Simulation summary

compound, space group, system, expt., functional, result
GeSb2STe3, -, 2D sheet, -, rev-vdW-DF2, lattice parameter along the a axis 4.147 Å; average nearest-neighbor distance ⟨d_NN⟩ 2.909 Å; geometric thickness (center to center of the outermost atoms) 10.70 Å
GaSb, -, "2D sheet, 2L, parallel orientation, Sb eclipsing Sb", -, r²SCAN+D3(BJ), lattice parameter along the a axis 3.483 Å; average nearest-neighbor distance ⟨d_NN⟩ 2.750 Å; geometric thickness (center to center of the outermost atoms) 15.27 Å; vertical separation of the two layer centers 9.547 Å
WSeTe, -, "sheet, two layers, turned 180°, Te over a hollow", -, rev-vdW-DF2, lattice parameter along the a axis 3.419 Å; average nearest-neighbor distance ⟨d_NN⟩ 2.615 Å; geometric thickness (center to center of the outermost atoms) 10.45 Å; vertical separation of the two layer centers 6.941 Å
PbSe, -, 2D sheet, -, rev-vdW-DF2, lattice parameter along the a axis 4.020 Å; average nearest-neighbor distance ⟨d_NN⟩ 2.807 Å; geometric thickness (center to center of the outermost atoms) 1.578 Å
Fe2CoPt3Ni2, Pmm2, -, -, DFT (PBE), lattice parameter along the a axis 3.702 Å; length of lattice vector b 3.781 Å; cell length c 7.499 Å; mass density 13.82 g/cm³; average nearest-neighbor distance ⟨d_NN⟩ 2.597 Å; mean separation ⟨d⟩ between nickel and its 12 closest neighbors 2.633 Å
Bi2Te3, -, "2D sheet, 2L, parallel orientation, Te eclipsing Te", -, PBE+D3(BJ), lattice parameter along the a axis 4.336 Å; average nearest-neighbor distance ⟨d_NN⟩ 3.089 Å; geometric thickness (center to center of the outermost atoms) 18.88 Å; vertical separation of the two layer centers 11.30 Å
Ni2MnIn, Fm-3m, -, "a = 6.071 Å (L2_1, X-ray diffraction)", DFT (PBEsol), lattice parameter along the a axis 5.959 Å; mass density 9.013 g/cm³; average nearest-neighbor distance ⟨d_NN⟩ 2.580 Å; mean separation ⟨d⟩ between nickel and its 8 closest neighbors 2.580 Å
Ge2SbBiSe5, -, "2D sheet, 2L, parallel orientation, Se eclipsing Se", -, rev-vdW-DF2, lattice parameter along the a axis 4.043 Å; average nearest-neighbor distance ⟨d_NN⟩ 2.823 Å; geometric thickness (center to center of the outermost atoms) 30.65 Å; vertical separation of the two layer centers 17.12 Å
MgVAs2, P6_3/mmc, -, -, DFT (PBE), lattice parameter along the a axis 3.531 Å; cell length c 13.51 Å; mass density 5.123 g/cm³; average nearest-neighbor distance ⟨d_NN⟩ 2.597 Å; mean separation ⟨d⟩ between arsenic and its 7 closest neighbors 2.707 Å
zinc-blende GaP, F-43m, -, "a = 5.45 Å (300 K), density = 4.138 g/cm³ (zinc blende)", DFT (PBE), lattice parameter along the a axis 5.504 Å; mass density 4.012 g/cm³; average nearest-neighbor distance ⟨d_NN⟩ 2.383 Å; mean separation ⟨d⟩ between phosphorus and its 4 closest neighbors 2.383 Å
YMnCo, Imma, -, -, DFT (PBEsol), lattice parameter along the a axis 5.066 Å; length of lattice vector b 5.198 Å; cell length c 6.920 Å; mass density 7.391 g/cm³; average nearest-neighbor distance ⟨d_NN⟩ 2.633 Å; mean separation ⟨d⟩ between manganese and its 6 closest neighbors 2.516 Å
Ta2SiS2, -, "sheet, two layers, parallel, S over S", -, PBE+D3(BJ), lattice parameter along the a axis 3.502 Å; average nearest-neighbor distance ⟨d_NN⟩ 2.503 Å; geometric thickness (center to center of the outermost atoms) 15.11 Å; vertical separation of the two layer centers 9.186 Å
SbGaSe2S, -, "sheet, two layers, turned 180°, Se over S", -, PBE+D3(BJ), lattice parameter along the a axis 3.819 Å; average nearest-neighbor distance ⟨d_NN⟩ 2.625 Å; geometric thickness (center to center of the outermost atoms) 16.20 Å; vertical separation of the two layer centers 9.864 Å
TiGeSi, F222, -, -, DFT (PBE), lattice parameter along the a axis 4.935 Å; length of lattice vector b 8.471 Å; cell length c 8.700 Å; mass density 5.428 g/cm³; average nearest-neighbor distance ⟨d_NN⟩ 2.596 Å; mean separation ⟨d⟩ between titanium and its 10 closest neighbors 2.742 Å
anti-CdI2-type Ag2F, -, -, "a = 2.996, c = 5.691 Å (hexagonal, CdI2 type, X-ray powder diffraction), density = 8.6 g/cm³ (hexagonal)", DFT (PBEsol), lattice parameter along the a axis 2.941 Å; cell length c 5.735 Å; mass density 9.070 g/cm³; average nearest-neighbor distance ⟨d_NN⟩ 2.451 Å; mean separation ⟨d⟩ between silver and its 3 closest neighbors 2.451 Å
SrS2, I4/mmm, -, -, DFT (r2SCAN), lattice parameter along the a axis 4.055 Å; cell length c 9.731 Å; mass density 3.149 g/cm³; average nearest-neighbor distance ⟨d_NN⟩ 2.443 Å; mean S NN distance 2.134 Å